Q: What does r²SCAN give for Ni5MnSe8 (F-43m)?
A: The shear modulus is 27.1 GPa, the modulus of elasticity is 72.9 GPa, the ν is 0.34, the density ρ is 6.28 g/cc, the incompressibility K is 77.6 GPa and the Ranganathan–Ostoja-Starzewski anisotropy index is 0.17.

Task: estimate the r2SCAN+rVV10 result for ordered Y3GeTe0.5Se1.5 (C2/m).
Answer: ρλ along the worst axis 34.8 ×10⁻¹⁶ Ω m²

Q: What does r²SCAN give for Ca4Ir8As7 (P21/m)?
A: The Ca 3d PDOS at EF (states/eV/Ca atom) is 0.30, the Ir 5d PDOS at EF (states/eV/Ir atom) is 0.48, the As 4s PDOS at EF (states/eV/As atom) is 0.038 and the As 4p PDOS at EF (states/eV/As atom) is 0.28.

Task: estimate the r²SCAN result for Pd15Cu4Au (P4/mmm).
Answer: ε2^inter(0.5 eV) 67, ε2^inter(0.75 eV) 43, ε2^inter(1 eV) 34, ε2^inter(1.25 eV) 27, ε2^inter(1.5 eV) 24 and ε2^inter(2 eV) 18

Task: estimate the r2SCAN+rVV10 result for C14H12N4O4 (Pc).
Answer: E_above_hull 318 meV per atom, E_coh per atom 5.05 eV per atom and density ρ 1.49 g/cc

Q: What does r²SCAN give for MnNi4Ga3 (R-3m)?
A: The total magnetic moment per atom is 0.57 μB per atom.

Task: estimate the r2SCAN+U result for LaZnFeSnO6 (Pc).
Answer: mean local plus induced spin moment per Fe atom 5 Bohr magnetons

Q: What does r2SCAN+U give for Cs2TlPuBr6 (Pmmn)?
A: The theoretical minimum vertical gap between the valence and conduction bands is 1.97 eV and the theoretical Eg^SOC is 1.79 eV.